DFT results

When Sc2Zn3Ga2 in C2/m is calculated with DFT-r2SCAN, the shortest Zn–Zn distance is 2.42 Å, the Zn–Ga nearest-neighbor distance is 2.55 Å and the Sc–Ga nearest-neighbor distance is 2.86 Å.